## Ga4NP3 (P3m1, #156), under uniaxial strain of +2% in the [1-100] direction, other dimensions fixed
EV93 results
R at 589 nm: 28.14 %
589 nm refractive index: 3.243
extinction coefficient k at 589 nm: 0.225
193 nm refractive index: 1.754
extinction coefficient k at 193 nm: 2.771

## GeMg4O5 (I4/mmm, #139), at 20 gigapascals
HLE17 results
R at 589 nm: 13.94 %
193 nm refractive index: 1.918
extinction coefficient k at 193 nm: 0.333

## PtV (Pm-3m, #221)
GAM results
R at 589 nm: 56.64 %
extinction coefficient k at 589 nm: 2.832
193 nm refractive index: 1.378
extinction coefficient k at 193 nm: 1.910

## silicon-II
PBEsol+D3 results
R at 589 nm: 71.53 %
589 nm refractive index: 4.697
193 nm refractive index: 0.405
extinction coefficient k at 193 nm: 2.807
expt.: Si (Fd-3m): refractive index 3.5 (mid-infrared)

## GaPtSr (P213, #198)
PBEsol results
R at 589 nm: 48.77 %
589 nm refractive index: 2.471
extinction coefficient k at 589 nm: 2.692
193 nm refractive index: 1.437
extinction coefficient k at 193 nm: 1.430

## MnTe2 (Cmce)
SOGGA11 results
R at 589 nm: 50.07 %
589 nm refractive index: 2.725
extinction coefficient k at 589 nm: 2.821
193 nm refractive index: 1.897
extinction coefficient k at 193 nm: 1.495

## GaAlIr2Fe2Hf2 (P-4m2, #115)
PBEsol results
R at 589 nm: 52.19 %
589 nm refractive index: 4.269
extinction coefficient k at 589 nm: 2.820
193 nm refractive index: 1.894

## Co3Ir3Ta2 (Pm, #6), constrained to the Mo2Ir3Co3 lattice
r2SCAN results
remark: doubtful: the cells may be in different spin or electronic states, so their differences needn't come from the stated change
R at 589 nm: 56.98 %
589 nm refractive index: 4.765
extinction coefficient k at 589 nm: 3.327
193 nm refractive index: 1.366
extinction coefficient k at 193 nm: 2.516

## tantalum digermanide (Pnma, #62)
PBEsol results
R at 589 nm: 41.03 %
589 nm refractive index: 4.029
193 nm refractive index: 1.634
extinction coefficient k at 193 nm: 3.279

## Pb2FeTaO6 (P4/mmm)
PBEsol results
remark: not the ground state
R at 589 nm: 23.98 %
589 nm refractive index: 2.882
extinction coefficient k at 589 nm: 0.307
193 nm refractive index: 2.013
extinction coefficient k at 193 nm: 1.982

## GaTi6Si (P-6m2, #187)
MS2 results
R at 589 nm: 57.39 %
589 nm refractive index: 3.527
extinction coefficient k at 589 nm: 3.551
193 nm refractive index: 1.919
extinction coefficient k at 193 nm: 2.521

## stannite copper cadmium tin selenide
r2SCAN results
R at 589 nm: 23.94 %
589 nm refractive index: 2.653
extinction coefficient k at 589 nm: 0.779
193 nm refractive index: 2.172
extinction coefficient k at 193 nm: 1.884

## copper aluminum ditelluride (R3m, #160)
GAM results
R at 589 nm: 30.29 %
589 nm refractive index: 3.349
extinction coefficient k at 589 nm: 0.548
193 nm refractive index: 1.400
extinction coefficient k at 193 nm: 2.151
expt.: CuAlTe2 (chalcopyrite, I-42d): refractive index 3.3

## CoAgRu (Pmm2, #25)
r2SCAN-L results
R at 589 nm: 69.18 %
589 nm refractive index: 3.058
extinction coefficient k at 589 nm: 4.819
193 nm refractive index: 0.987
extinction coefficient k at 193 nm: 1.863

## Al4NiCoRu2 (P4/mmm, #123)
PBEsol results
R at 589 nm: 46.53 %
589 nm refractive index: 2.298
extinction coefficient k at 589 nm: 2.513
193 nm refractive index: 2.437
extinction coefficient k at 193 nm: 1.787

## TaZr5Si4 (P4/m, #83)
SCAN results
R at 589 nm: 49.60 %
589 nm refractive index: 3.271
extinction coefficient k at 589 nm: 2.779
193 nm refractive index: 2.156
extinction coefficient k at 193 nm: 2.441